Simulation summary

| crystal | symmetry | system | theory | remark | result |
|---|---|---|---|---|---|
| NaLiZnO2 | P3m1 | - | HSE06 hybrid DFT | - | theoretical Eg 3.42 eV |
| (100)-oriented Ta2Mo surface | C2/m, No. 12 | 8.0-Å-thick slab | DFT (PBEsol) | - | γ_surf 3.23 J/m² |
| CaPt3PdB | P6/mmm | In substituting for Pd, 1 in 6 | HSE06 hybrid DFT | doubtful | substitution energy -1.40 eV |
| (110)-oriented MnFe3Ni surface | I4mm, No. 107 | 3.9-Å-thick slab | DFT (PBEsol) | doubtful | γ_surf 2.57 J/m² |
| Ti5MoC4Si2 | P3m1 | Ge substituting for Si (next to 3 Mo and 3 Ti), 1 in 8 | HISS | - | DOS near EF (about ±0.4 eV) 0.225 states/eV per atom |
| Ti2Ge | - | slab cut parallel to the (10-10) plane, approximately 12 Å thick, with Ni on the outermost Ti sites | DFT (PBEsol) | - | theoretical Eg 0.00 eV |
| Ga3Al2As3Sb2 | Cm, No. 8 | - | PET-MAD-S 1.6 (machine-learned potential) | - | lowest ω_opt(Γ) (< 0 if imaginary) 60.05 1/cm |
| MgHg4SSe4 | Cm, No. 8 | - | HSE06 hybrid DFT | - | theoretical Eg 0.29 eV |